Compound	Symmetry	Theory	Result	experiment
Li$_3$RaSb$_2$	C2/m	r2SCAN + spin-orbit coupling	r2SCAN gap with the coupling 0.21 eV	-
Ba$_4$CaZn$_5$	P4/mmm	r²SCAN	shear modulus 15.7 GPa; Young's modulus 38.8 GPa; Poisson ratio 0.24; density 4.78 g/cm³; hydrostatic bulk modulus 24.4 GPa; universal anisotropy index 0.18	-
pyrite-type OsS$_2$	-	GW (G₀W₀@HSE06)	calculated band gap 0.72 eV	optical gap 2.0 eV (pyrite, polycrystal)
ClGdO$_3$Ti	C2/m	r²SCAN	largest spin moment within a sphere 6.82 μB	-
In$_2$PtSc$_3$	Cmmm	r²SCAN	mean interband ε2 from 800 to 2500 nm 30	-
SrCdAsH	P63mc	HSE	calculated band gap 1.82 eV	-
CsNa2CuCl4	Cmcm	r2SCAN+rVV10	quadrupole coupling size (Na) 0.816 MHz; highest NQR line (Na) 0.410 MHz; field gradient Vzz (Cu) -2.39 ×10²¹ V/m²; field gradient's asymmetry (Cu) 0.80; quadrupole coupling size (Cu) 12.7 MHz; highest NQR line (Cu) 6.99 MHz	-
SrNiPdIn5	Imm2	r²SCAN	plasma frequency 4.49 eV; rms Fermi velocity 7.75 ×10⁵ m/s; resistivity times mean free path 20.1 ×10⁻¹⁶ Ω m²; lowest plasma frequency 3.98 eV; highest plasma frequency 5.00 eV; resistivity times mean free path along best axis 16.5 ×10⁻¹⁶ Ω m²	-
Bi2CoPtO8	Cmmm	r2SCAN+U	states at the Fermi level 0.037 per eV per atom	-
NOP	P1	r²SCAN	mean Bader charge (P) 3.79 e; mean Bader charge (O) -1.60 e; mean Bader charge (N) -2.19 e	-
CCa$_{10}$O$_{27}$P$_6$	P1	r2SCAN shifted to the HSE06 gap	refractive index at 589 nm (at 20° from b) 1.66; refractive index at 589 nm (at 32° from a) 1.68; refractive index at 589 nm (at 56° from c) 1.68	-
MgPdTe	Pnma	r²SCAN	plasma frequency 0.54 eV; rms Fermi velocity 3.70 ×10⁵ m/s; resistivity times mean free path 654 ×10⁻¹⁶ Ω m²; lowest plasma frequency 0.37 eV; highest plasma frequency 0.66 eV; resistivity times mean free path along best axis 434 ×10⁻¹⁶ Ω m²	-